First-principles data

When an interstitial Sb atom in 4H-silicon carbide (lowest-energy structure on the migration pathway) is calculated with PBEsol (remark: a rival form or path lies close; not checked against measurements), the relaxation volume in charge state +3 with the Fermi level at the valence band maximum is 21.2 Å^3 and the defect relaxation volume in charge state +3 at E_F = E_CBM is 21.7 Å^3.